MgTiIrPt in F-43m
functional: DFT-r2SCAN
imaginary part of the dielectric constant due to interband transitions at 0.5 eV: 77
imaginary part of the dielectric constant due to interband transitions at 0.75 eV: 46
imaginary part of the dielectric constant due to interband transitions at 1 eV: 20
imaginary part of the dielectric constant due to interband transitions at 1.25 eV: 17
imaginary part of the dielectric constant due to interband transitions at 1.5 eV: 16
imaginary part of the dielectric constant due to interband transitions at 2 eV: 16

Ba₅Ge₂Si in #140
functional: DFT-r2SCAN
imaginary part of the dielectric constant due to interband transitions at 3 eV: 10
imaginary part of the dielectric constant due to interband transitions at 5 eV: 5.5

MoCo₃Ga₂ in #123
functional: DFT-r2SCAN
imaginary part of the dielectric constant due to interband transitions at 3 eV: 19
imaginary part of the dielectric constant due to interband transitions at 5 eV: 11

YAgO in #64
functional: DFT-r2SCAN
imaginary part of the dielectric constant due to interband transitions at 0.5 eV: 13
imaginary part of the dielectric constant due to interband transitions at 0.75 eV: 3.0
imaginary part of the dielectric constant due to interband transitions at 1 eV: 1.7
imaginary part of the dielectric constant due to interband transitions at 1.25 eV: 1.5
imaginary part of the dielectric constant due to interband transitions at 1.5 eV: 2.1
imaginary part of the dielectric constant due to interband transitions at 2 eV: 3.3

NiAs-type TiAs in P63/mmc
functional: DFT-r2SCAN
imaginary part of the dielectric constant due to interband transitions at 3 eV: 13
imaginary part of the dielectric constant due to interband transitions at 5 eV: 9.5

La₃Mg₂Au₃In in #38
functional: DFT-r2SCAN
imaginary part of the dielectric constant due to interband transitions at 3 eV: 8.1
imaginary part of the dielectric constant due to interband transitions at 5 eV: 6.7

Cr4RhIr in F-43m
functional: DFT-r2SCAN
imaginary part of the dielectric constant due to interband transitions at 3 eV: 24
imaginary part of the dielectric constant due to interband transitions at 5 eV: 13

LaAg₂GaSn in #129
functional: DFT-r2SCAN
imaginary part of the dielectric constant due to interband transitions at 0.5 eV: 71
imaginary part of the dielectric constant due to interband transitions at 0.75 eV: 32
imaginary part of the dielectric constant due to interband transitions at 1 eV: 22
imaginary part of the dielectric constant due to interband transitions at 1.25 eV: 19
imaginary part of the dielectric constant due to interband transitions at 1.5 eV: 17
imaginary part of the dielectric constant due to interband transitions at 2 eV: 15

ordered MgIn₀.₅Ga₀.₅ in #123
functional: DFT-r2SCAN
imaginary part of the dielectric constant due to interband transitions at 0.5 eV: 22
imaginary part of the dielectric constant due to interband transitions at 0.75 eV: 7.9
imaginary part of the dielectric constant due to interband transitions at 1 eV: 40
imaginary part of the dielectric constant due to interband transitions at 1.25 eV: 24
imaginary part of the dielectric constant due to interband transitions at 1.5 eV: 11
imaginary part of the dielectric constant due to interband transitions at 2 eV: 27

Pt₆ZnIn in #123
functional: DFT-r2SCAN
imaginary part of the dielectric constant due to interband transitions at 0.5 eV: 29
imaginary part of the dielectric constant due to interband transitions at 0.75 eV: 30
imaginary part of the dielectric constant due to interband transitions at 1 eV: 31
imaginary part of the dielectric constant due to interband transitions at 1.25 eV: 29
imaginary part of the dielectric constant due to interband transitions at 1.5 eV: 29
imaginary part of the dielectric constant due to interband transitions at 2 eV: 37

cubic CsAuCl₃
functional: r²SCAN+rVV10
imaginary part of the dielectric constant due to interband transitions at 3 eV: 0.74
imaginary part of the dielectric constant due to interband transitions at 5 eV: 1.2

YTi₂Pd₉ in #123
functional: DFT-r2SCAN
imaginary part of the dielectric constant due to interband transitions at 3 eV: 30
imaginary part of the dielectric constant due to interband transitions at 5 eV: 7.4